HISS run on β-gallia [C2/m], Ga-site Fe, Ga sublattice position coordinated by 6 O atoms, mean separation 2.00 Å, total spin magnetization 5 μB (charge state 0), 4 μB (charge state -1) (remark: the host also self-traps holes; this level is far from its measurements; such values missed their lab check) finished: vertical emission energy if radiative (hole capture at charge -1) = 3.01 eV, vertical photoionization energy (hole release from charge 0) = 5.11 eV
binary-encounter-Bethe (BEB) theory on Hartree-Fock orbitals with an ωB97M-V threshold run on gaseous Sb(iPr)Cl2, name: dichloro(isopropyl)antimony (remark: not checked against measurements) finished: total electron-impact ionization cross section at 70 eV = 18.2 Å², total electron-impact ionization cross section at 100 eV = 17.4 Å², total electron-impact ionization cross section at 200 eV = 13.4 Å², total electron-impact ionization cross section at 500 eV = 7.67 Å², total electron-impact ionization cross section at 1000 eV = 4.60 Å²
r2SCAN+rVV10 run on gaseous tricarbonyl(methylcyclopentadienyl)manganese (Mn(MeCp)(CO)3), C atom (bonded to 3 C and Mn), isolated gas-phase molecule finished: shortest bond length C-C = 1.42 Å, longest bond length C-C = 1.49 Å, bond length C-Mn = 2.16 Å
transition-state theory on optB88-vdW//r2SCAN+rVV10 run on dimerized Si(100)-(2×1) surface saturated with one H atom per dimer atom, reaction Mo(MeCp)(CO)2(NO) → MoC8H7NO3* (in which the surface's Si-Si bond parts; Mo(MeCp)(CO)2(NO) = dicarbonyl(methylcyclopentadienyl)(nitrosyl)molybdenum), 1.18 nm² supercell, gas pressure 10 Pa (remark: r2SCAN+rVV10 missed its lab check on sticking probabilities; a higher saddle may lie on the way; other bonds change too; with estimated vibrations) finished: log10 of the net rate per site in s⁻¹, ignoring competing reactions (150 °C) = -22.9, log10 of the net rate per site in s⁻¹, ignoring competing reactions (250 °C) = -18.7, log10 of the net rate per site in s⁻¹, ignoring competing reactions (350 °C) = -15.9, log10 of the net rate per site in s⁻¹, ignoring competing reactions (450 °C) = -13.8
ωB97M-V//ωB97X-D3(BJ) run on the gas-phase dissociation Mo(MeCp)(NO) → Mo(MeCp) + NO (remark: not checked against measurements; a ground state's spin is unsure) finished: bond dissociation energy at 0 K = 3.22 eV
rev-vdW-DF2 run on a 5-atom Ru cluster on monolayer 1T-PtSe2, lowest form found, unreacted with the surface (remark: the same calculation in r2SCAN+rVV10 missed its lab check; rests on an intact structure that is metastable against reacting with the surface) finished: binding energy per atom against isolated adatoms (positive if bound) = 1.00 eV, energy to detach one atom as an isolated adatom = 1.46 eV, energy per atom relative to the bulk metal = 2.66 eV, binding energy per atom against free atoms (positive if bound) = 4.50 eV
DFT-r2SCAN run on interstitial Cu in a-SiCN:H with 39 at.% H, q = -1, average of the lowest-energy sites of the cells (remark: this method missed its lab check; the glass is a bond-switching model) finished: distance from Cu to its nearest atom = 1.63 Å
r2SCAN on r2SCAN+rVV10 geometries run on substitutionally doped 2H-WS2 (P63/mmc, P on S, site fraction 6.25%, N_P = 2.3×10²¹ cm⁻³), bulk layered material, neutral dopants in a periodic supercell, r2SCAN+rVV10 lattice constants of the pristine host (remark: the same calculation in HSE06 missed its lab check) finished: change from spin-orbit coupling in the optical effective mass (undoped host with as many holes in rigid bands) = 0.0 %
DFT-r2SCAN run on amorphous InGaZnO4 quenched at 270 K/ps, O atom (bonded to 2 In and 1 Ga; to 3 In and 1 Ga without the defect; 2.29 Å from the defect) at an O vacancy (charge 0; the missing O was bonded to 1 In and 2 Ga; nearest metals Ga at 1.7 Å, In at 2.0 Å, Ga at 2.1 Å, Ga at 3.0 Å and Zn at 3.3 Å) (remark: not checked against measurements; a learned potential made the glass; with the core hole its sign may differ) finished: initial-state O 1s binding-energy shift (relative to its element's mean in the defect-free film) = -0.39 eV, initial-state O 1s binding-energy shift (relative to the same atom without the defect) = 0.28 eV
r2SCAN+rVV10 on rev-vdW-DF2 geometries run on bare Cu(111), ordered monolayer of the carboxylic acid C13H10O2 (R-COOH → RCOO* + ½ H2, R = biphenyl-4-yl), 3.64 molecules per nm², 1 per cell (remark: not checked against measurements) finished: reaction energy per molecule (from the uncoated surface and the gas, negative if favourable) = -1.44 eV, work function of the uncoated surface = 4.95 eV
HSE06-D3(BJ)//r2SCAN+rVV10 run on low-cristobalite SiO2(101) carrying 4.9 single silanol (≡Si–OH) sites per nm², etch step (*O)3SiH + HF(g) + H2O(g) → (*O)2SiHF + *OH + H2O(g) (HF breaking the Si-O back bond, with H2O as the proton's relay), periodic slab with a lateral area of 1.63 nm² (remark: r2SCAN+rVV10 missed its lab check on barriers) finished: activation barrier (from the adsorbed state) = 1.25 eV, transition-state energy (relative to the separated reactants) = -0.04 eV, reverse barrier (from the adsorbed products) = 0.37 eV
LAK run on Sc3Ni4Ge4 [Immm], r2SCAN-relaxed structure, a < b < c finished: mean Fermi velocity = 3.46 ×10⁵ m/s
HSE06 on r2SCAN+rVV10 geometries run on substrate-free ZrO2 film 8 cation layers thick, cut parallel to the (011) plane of the monoclinic P21/c crystal, O → NH substitution, 3 per 38 Å² on each side (remark: not checked against measurements) finished: surface energy (mean of both faces, relative to the crystal and free NH3 and H2O at 0 K) = 2.67 J/m², energy relative to the bulk monoclinic (P21/c) phase and free NH3 and H2O at 0 K = 790.1 meV per cation, energy change from the bare film (per O replaced by NH, taking up NH3 and giving off H2O, negative if favorable) = 0.934 eV
r2SCAN with half a core hole run on amorphous In-Ga oxide (In:Ga = 1:1), O atom (neighbours Ga at 1.89 Å (which has 4 O), In at 2.08 Å (4 O), In at 2.18 Å (5 O); 2.12 Å from the defect) at an O vacancy (charge +2; the missing O was bonded to 2 In and 1 Ga; nearest metals In at 2.2 Å, In at 2.4 Å, Ga at 2.8 Å, Ga at 3.1 Å and Ga at 3.4 Å), 1 eV broadening, energy scale calibrated to ZnO's measured peak (remark: not checked against measurements; a learned potential made the glass; includes a lasting rearrangement of the glass) finished: peak cross-section of the O K-edge absorption (1st of 6 peaks) = 1.07 Mb, peak cross-section of the O K-edge absorption (2nd of 6 peaks) = 0.86 Mb, peak cross-section of the O K-edge absorption (3rd of 6 peaks) = 0.85 Mb, peak cross-section of the O K-edge absorption (4th of 6 peaks) = 0.75 Mb, peak cross-section of the O K-edge absorption (5th of 6 peaks) = 0.57 Mb, peak cross-section of the O K-edge absorption (6th of 6 peaks) = 0.41 Mb
ωB97X-D3(BJ) run on gaseous Zn(SiCl3)Cl⁻, doublet, anion of: chloro(trichlorosilyl)zinc finished: Hirshfeld charge on the Zn atom = 0.04 e, Hirshfeld charge on the trichlorosilyl ligand = -0.56 e, Hirshfeld charge on the lone Cl on the central Zn = -0.48 e, Hirshfeld spin population on the Zn atom = 0.70, Hirshfeld spin population on the trichlorosilyl ligand = 0.23, Hirshfeld spin population on the lone Cl on the central Zn = 0.07
DFT-r2SCAN run on amorphous In-Ga oxide (In:Ga = 2:1), O atom (bonded to 2 In and 1 Ga; 2.77 Å from the defect) at interstitial H (charge -1; as H on metal; nearest metals In at 1.8 Å, In at 2.2 Å, Ga at 2.3 Å, In at 2.6 Å and Ga at 3.5 Å) (remark: not checked against measurements; a learned potential made the glass; usually not the lowest form at this charge; without the cell's charged background, about 0.2 eV higher per unit of positive charge; with the core hole its sign may differ) finished: initial-state O 1s binding-energy shift (relative to its element's mean in the defect-free film) = -0.28 eV, initial-state O 1s binding-energy shift (relative to the same atom without the defect) = 0.15 eV
DFT-HSE06 run on beta-trisilicon tetranitride, Si-site Zr, charge -1, spin 1/2, about Cs symmetry, nucleus: Si with 4 N at 1.66 to 1.77 Å, 2.94 Å from the atom with the most spin (remark: the isotropic part lacks core polarization) finished: isotropic ²⁹Si hyperfine coupling a = -24.2 MHz, axial ²⁹Si hyperfine coupling b (A∥ = a + 2b) = -0.80 MHz
harmonic transition-state theory on rev-vdW-DF2 run on reaction CH3C(CH2)C(CH3)CH3* → dmbd* + H* on Ru(10-11), dmbd: 2,3-dimethylbutadiene (remark: this method missed its lab check on barriers) finished: log10 of the forward rate constant in s⁻¹ (200 °C) = 12.1, log10 of the forward rate constant in s⁻¹ (300 °C) = 12.1, log10 of the forward rate constant in s⁻¹ (400 °C) = 12.1, log10 of the backward rate constant in s⁻¹ (300 °C, per site at unit coverages) = 6.1
DFT-PBEsol run on Σ5 (001) twist grain boundary in bcc Nb (remark: not checked against measurements) finished: work of separation = 3.96 J/m²
DFT-r2SCAN run on N vacancy near the interface of SiO2 on Si3N4, within a-Si3N4, 0.7 Å beyond interface 1, first shell of 3 Si (remark: one site in one model; a metastable level in HSE06; the defect moves or rebonds away from this site; the same calculation in HSE06 missed its lab check) finished: transition level above valence band of amorphous Si3N4 (+1/0) = 2.65 eV
PBEsol on r2SCAN+rVV10 geometries run on perovskite SrTiO3 with 1 La for Sr and 1 Al for Ti in 4 formula units, lowest arrangement found, (111) film at +2% biaxial strain, space group P1, pseudocubic axes a ≤ b ≤ c (remark: not checked against measurements; for one orientation of the dopants) finished: mean Born effective charge of O along a = -2.89 e, mean Born effective charge of O along b = -2.93 e, mean Born effective charge of O along c = -2.95 e
DFT-r2SCAN run on an O vacancy near the interface of monoclinic HfO2(001) on amorphous SiO2, 2.2 Å into the amorphous SiO2 from interface 1, total charge 0, reaction: among the atoms of Si-Si + HF, a step that breaks Hf-F, O-Si, Si-F, Si-O and Si-H and forms Si-H and Si-F (remark: one path at one site in one model; a more direct path may be much lower; only H's modes are counted, with one too many at the saddle; not checked against measurements) finished: zero-point correction to the forward barrier (with hydrogen) = -0.003 eV, zero-point correction to the forward barrier (with deuterium) = -0.002 eV, zero-point correction to the reverse barrier (with hydrogen) = -0.014 eV, zero-point correction to the reverse barrier (with deuterium) = -0.010 eV, zero-point correction to the reaction energy (with hydrogen) = 0.011 eV, zero-point correction to the reaction energy (with deuterium) = 0.008 eV
HSE06 on r2SCAN geometries run on amorphous In-Zn-O with In:Zn = 1:2, O atom (bonded to 1 In and 3 Zn; 3.69 Å from the defect) at interstitial H (charge +1; as a hydroxyl; nearest metals Zn at 2.4 Å, Zn at 2.6 Å, Zn at 2.6 Å, Zn at 2.6 Å and Zn at 2.7 Å) (remark: such values missed their lab check; a learned potential made the glass; the structure isn't a minimum in HSE06) finished: quadrupole coupling C_Q of ¹⁷O = 1.96 MHz
transition-state theory on r2SCAN-D4//PBE0-D3(BJ) run on gas-phase reaction Ge(hmds)2 + HF → GeF(hmds) + SiMe3(NHSiMe3), hmds: bis(trimethylsilyl)amido (remark: not checked against measurements; the reactants first form a complex; the barrier from the reactants' complex may be much higher) finished: log10 of the rate per molecule in s⁻¹ under 100 Pa of the co-reactant (200 °C) = 4.8, log10 of the rate per molecule in s⁻¹ under 100 Pa of the co-reactant (300 °C) = 4.4, log10 of the rate per molecule in s⁻¹ under 100 Pa of the co-reactant (400 °C) = 4.1
ωB97M-V/C-PCM//B3LYP-D4 run on aqueous cleavage of the Sb-O bond of Sb(OH)2-OSb(OH)2 (a cluster model of the native oxide of a III-V compound of Sb) by HF, 3 additional explicit H₂O, etchant at 1 mol L⁻¹, associative reaction path (remark: this method missed its lab check; the change with temperature is unreliable) finished: log10 of the Eyring rate per bond in s⁻¹ (80 °C, 1 mol/L of etchant) = 6.6
rev-vdW-DF2 run on atomic N adsorbed on Rh(111) finished: shortest bond from adsorbate N to surface Rh = 1.89 Å
LC-ωPBE-D3(BJ)/SMD//B3LYP-D4 run on aqueous reaction H2O + [P(O)2(OH)(OP(O)(OH)2)]⁻ → H3PO4 + [P(O)2(OH)2]⁻, solutes in molecular (undissociated) form, 1 M in pure water, implicit solvation only (remark: checked against only a few measurements) finished: Gibbs energy of reaction at 25 °C = 2.4 kJ/mol
DFT-r2SCAN run on tetragonal (P42/nmc) Hf0.5Zr0.5O2 with Be on 3.12% of the cation sites and compensating vacancies on 1.56% of the O sites, clamped to the polar phase's (001) plane at 0% biaxial strain, in its own lowest orientation, one quasi-random Zr16Hf15BeO63 cell (remark: not checked against measurements; the tetragonal cell is distorted, and is tetragonal only on average) finished: calculated band gap (counting any defect levels) = 4.53 eV
DFT (LDA) run on scandium- and tantalum-doped TiO2 anatase (1 Sc and 1 Ta in place of titanium in 8 formula units), energetically most favorable arrangement found, stress-free (P-42m), referred to the ideal anatase cell with a ≤ b (remark: not checked against measurements) finished: lattice constant a = 3.778 Å, lattice constant b = 3.778 Å, lattice constant c = 9.645 Å, volume per formula unit = 34.41 Å³
ωB97X-D3(BJ) run on gaseous CHF2OCH3⁻, doublet, in loosely held pieces, anion of: difluoromethyl methyl ether (remark: the ion is at best metastable) finished: Hirshfeld charge on the O atom = -0.45 e, Hirshfeld charge on each F atom = -0.26 e, Hirshfeld spin population on the O atom = 0.00, Hirshfeld spin population on each F atom = 0.00
PBE0-D3(BJ)//ωB97X-D3(BJ) run on gas-phase dissociative ionization e⁻ + WOCl4(NCMe) → WOCl3(NCMe) + Cl⁺ + 2 e⁻, NCMe: acetonitrile (remark: not checked against measurements) finished: thermochemical threshold energy at 0 K = 15.49 eV
scalar-relativistic r2SCAN run on calcium–platinum neutral-atom pair in isolation, lowest-energy state found, classical scattering from the repulsive branch, as a function of c.m. collision energy (remark: not checked against measurements) finished: momentum-transfer cross section (at 100 eV) = 4.18 Å², momentum-transfer cross section (at 300 eV) = 2.69 Å², momentum-transfer cross section (at 1000 eV) = 1.52 Å², momentum-transfer cross section (at 3000 eV) = 0.802 Å²